Computed values

Crystal  Method  Remark  Result
HfRh3 on 6H-SiC(0001)  r²SCAN with HSE06 band edges  this method failed its lab check  electron barrier 1.15 eV; hole barrier 1.76 eV
single-layer PtTe$_{2}$ contacted by WSi$_{2}$(110)  r²SCAN+rVV10 with HSE06 band edges  this method failed a lab check: a barrier's change between two contacts, against spectra  electron barrier 0.81 eV; hole barrier -0.159 eV
LaRh(001) on top of PtGeSe(010)  r²SCAN+rVV10 with HSE06 band edges  this method failed a lab check: a barrier's change between two metals on one substrate  electron barrier 0.16 eV; hole barrier 0.73 eV
Re(0001) on MgO(001) (rock salt structure)  r²SCAN+rVV10 with HSE06 band edges  -  electron barrier 3.87 eV
AlP(001) with a ZrCu$_{5}$ overlayer  r²SCAN with HSE06 band edges  this method failed its lab check  electron barrier 0.42 eV; hole barrier 1.83 eV
TiGe2 on β-Ga2O3(010)  r²SCAN with HSE06 band edges  this method failed its lab check  electron barrier 0.12 eV; hole barrier 4.07 eV
PtCoO$_{2}$(0001) on top of Ba$_{2}$Bi$_{2}$O$_{5}$(100)  r²SCAN+rVV10 with HSE06 band edges  this method failed a lab check: a barrier's change between two metals on one substrate  electron barrier 1.37 eV; hole barrier 1.36 eV
cubic La(100) on top of SrZnF$_{4}$(001)  r²SCAN+rVV10 with HSE06 band edges  this method failed a lab check: a barrier's change between two metals on one substrate  electron barrier 1.38 eV; hole barrier 6.27 eV
Si(110) with a Zr$_{5}$Si$_{3}$ overlayer  r²SCAN with HSE06 band edges  this method failed its lab check  electron barrier 0.31 eV; hole barrier 0.81 eV
CdZnTe$_{2}$(110) with a ScIn$_{3}$ overlayer  r²SCAN with HSE06 band edges  this method failed its lab check  electron barrier 0.57 eV; hole barrier 0.91 eV
CuPd(110) on a WO$_{3}$($\bar{1}$01) substrate  r²SCAN+rVV10 with HSE06 band edges  -  electron barrier 0.08 eV
CoSi2 on Si(001), with segregated Au  r²SCAN with HSE06 band edges  this method failed its lab check  electron barrier 0.61 eV; hole barrier 0.50 eV
Ba(110) on KCl(001) (rock salt structure)  r²SCAN+rVV10 with HSE06 band edges  -  electron barrier 0.63 eV
Ge(110) with a HfNi$_{2}$Si$_{2}$ overlayer  r²SCAN with HSE06 band edges  this method failed its lab check  electron barrier 0.59 eV; hole barrier 0.06 eV
TiC(100) on top of LuNbO$_{4}$(110)  r²SCAN+rVV10 with HSE06 band edges  this method failed a lab check: a barrier's change between two metals on one substrate  electron barrier 2.04 eV; hole barrier 3.16 eV
β-Ga$_{2}$O$_{3}$(100) with a Ni$_{2}$In$_{3}$ overlayer  r²SCAN with HSE06 band edges  this method failed its lab check  electron barrier 0.34 eV; hole barrier 3.85 eV